DFT (PBEsol) run on Ag₃BrI₂ [Imm2, orthorhombic], (010) surface plane, 13.5-Å-thick slab finished: CBM depth below vacuum = 4.33 eV
HISS run on B2 LiTl, (110) surface plane, 7.2-Å-thick slab (remark: doubtful: it includes the strain energy of another functional's geometry) finished: surface energy σ = 0.57 J/m^2
DFT (PBEsol) run on L12 MnNi3 [Pm-3m], Li substituting for Ni, 1 in 24 finished: electronic density of states near the Fermi level (within about 0.4 eV) = 1.147 states/eV per atom, degree of spin polarisation around E_F = 19.70 %, net μ_spin per cell = 35.66 μB, largest on-site spin moment = 3.101 μB
r2SCAN+rVV10 run on Y₂CoNiO₆ [R3̄, rhombohedral] finished: largest on-site spin moment = 1.492 μB
DFT (r2SCAN) run on Ge₆Si₅C [Pm, monoclinic], point defect Al_{Si} (site 2 of 5), 1 out of 10 finished: substitution energy E_sub = 0.77 eV
PBEsol+DMFT run on Ta₃TiCu₆Ga₂ [Cm, monoclinic] finished: largest lasting magnetic moment of any d shell in the paramagnetic regime = 0.384 μB, maximum equal-time d-shell moment = 1.678 μB, quasiparticle mass enhancement 1/Z = 1.084
DFT (r2SCAN) run on ordered In₀.₇₅Al₀.₂₅As [Pm, monoclinic], point defect Ge_{Al} (site 1 of 2), 1 out of 4 (remark: doubtful) finished: substitution energy E_sub = 1.59 eV
rev-vdW-DF2 run on GeSiC [I41md], (110) surface, 3.6 Å film finished: electronic density of states near the Fermi level (within about 0.4 eV) = 0.405 states/eV per atom
TASK run on HfSnPtS₆ [P3m1, trigonal], point defect Ge_{Sn}, 1 out of 4 finished: calculated largest E_g near the Fermi energy = 1.296 eV, calculated highest occupied to lowest unoccupied eigenvalue gap = 1.296 eV
hybrid DFT (HSE06) run on Ti2AlSn [P4/mmm], neutral C interstitial, 32-atom cell finished: electronic density of states near the Fermi level (within about 0.4 eV) = 0.495 states/eV per atom
DFT (PBEsol) run on Bi₂Te₂S [P1̄, triclinic], point defect Sb_{Bi} (3-fold site), 1 out of 12 finished: lattice parameter a = 4.303 Å, b = 6.237 Å, unit-cell edge length c = 12.00 Å, mean distance between the dopant and its 3 nearest neighbours = 2.564 Å, per-atom volume change ΔV/V_0 = -0.293 %
DFT (LDA) run on CoPTe [Pmn2₁, orthorhombic], (100) surface plane, 9.0-Å-thick slab finished: electronic density of states near the Fermi level (within about 0.2 eV) = 0.595 states/eV per atom